Calculated properties

We ran r2SCAN+rVV10 on the reaction MoOCl4 → MoOCl3* + Cl* (dissociative adsorption) on Ta(110) clean surface (1.23 nm² supercell) (remark: other bonds change too) and found that its zero-point correction to the reaction energy (from the separated reactants to the product) is 0.01 eV. When the etch step (*Si)SiF3 + H2O(g) → *SiH + SiF3(OH)(g) (H2O breaking the last Si-Si back bond; once the site has reacted with 2 F2) on (110) surface of silicon with every outermost atom terminated by a single fluorine atom (cell area 1.25 nm²) is calculated with r2SCAN+rVV10 (remark: may include the relief of strain in an etched pit), the zero-point correction to the reaction energy (from the separated reactants to the separated products) is -0.03 eV. We ran r2SCAN+rVV10 on the ligand transfer F* + CH3COCl → Cl* + CH3COF, which hands Cl to a top Al atom (originally bonded to 3 O and 3 F) on fluorinated α-Al<sub>2</sub>O<sub>3</sub>(0001), θ(F) = 15.3 nm⁻² (1.37 nm² supercell) (remark: a surface atom is also pulled from its site; the product has a lower form) and found that its zero-point correction to the reaction energy (from the separated reactants to the separated products) is -0.01 eV. When the reaction Si(SiH3)4(g) + H* → Si(SiH3)3* + SiH4(g) (exchange with a surface group; the two bonds swap partners) at a surface Ge atom on H-terminated Ge(111) (1.25 nm² supercell) is calculated with r2SCAN+rVV10, the zero-point correction to the reaction energy (from the separated reactants to the separated products) is -0.03 eV. We ran r2SCAN+rVV10 on the etch step (*N)2Si(OH)2 + H2O(g) + H2O(g) → (*N)Si(OH)3 + *NH + H2O(g) (H2O breaking the Si-N back bond, with a second H2O as the proton's relay; once the site has reacted with 1 H2O) on non-crystalline Si<sub>3</sub>N<sub>4</sub> with surface concentrations [NH<sub>2</sub>] = 4.3 nm⁻² and [NH] = 4.3 nm⁻² (at the silicon atom that originally has 1.65 and 1.66 Å Si-O bonds and 1.74 and 1.74 Å Si-N bonds, losing the 1.74 Å bond, 1.16 nm² per cell) (remark: its edge-sharing tetrahedra may be unusually reactive; one patch of a glass that a learned potential made; one site of one small amorphous model; the surface is metastable, as it has a lower form) and found that its zero-point correction to the reaction energy (from the separated reactants to the separated products) is 0.11 eV. We ran r2SCAN+rVV10 on the reaction Al (adatom) + Si (top layer) → Al (top layer) + Si (adatom) (an adatom's exchange into the top layer) on adsorbate-free Si(001)-(2×1) (2.36 nm² supercell) (remark: its electronic state is in doubt) and found that its zero-point correction to the reaction energy is -0.01 eV. We ran r2SCAN+rVV10 on the reaction AlMe3 → AlMe2* + Me* (dissociative adsorption) on monolayer MoS2, with one top S in 16 missing (1.40 nm² supercell) (remark: the path was followed in a higher electronic state) and found that its zero-point correction to the reaction energy (from the separated reactants to the product) is 0.05 eV. We ran r2SCAN+rVV10 on the reaction In-O + H2S → In-SH + H-O of one molecule with one In-O bond in a-In<sub>2</sub>O<sub>3</sub> (at a typical 2.14 Å bond making In–O–In angles of 100° and 118°, target In bonded to 6 O, leaving O to 3 In) (remark: a learned potential made the glass; other bonds change too; the molecule falls apart with no barrier; the attacked bond doesn't fully break) and found that its zero-point correction to the reaction energy (from the free gas and the empty glass) is 0.21 eV. We ran r2SCAN+rVV10 on the ligand transfer F* + AlH(CH3)2 → H* + AlF(CH3)2, which hands H to a top Zr atom (originally bonded to 5 F and 3 O) on fluorinated monoclinic ZrO2(-111), with 18.0 F per nm² (1.33 nm² cell) (remark: the product has a lower form; the starting site has a lower form; the surface is metastable, as it has a lower form) and found that its zero-point correction to the reaction energy (from the separated reactants to the separated products) is 0.06 eV. When the reaction AlMe2(OiPr) → AlMe(OiPr)* + Me* (dissociative adsorption) on Pt(111) clean surface (1.07 nm² supercell) is calculated with r2SCAN+rVV10 (remark: its electronic state is in doubt), the zero-point correction to the reaction energy (from the separated reactants to the product) is 0.03 eV. When the reaction GeH4(g) → GeH3* + H* (dissociative adsorption; GeH3 goes to the B atom and H to the Ge atom) at the two atoms of one dimer (bare Ge and bare B) on adsorbate-free Ge(001)-(2×1) (2.56 nm² supercell) is calculated with r2SCAN+rVV10 (remark: one fragment hasn't reached its own site; other bonds change too), the zero-point correction to the reaction energy (from the separated reactants to the product) is 0.01 eV.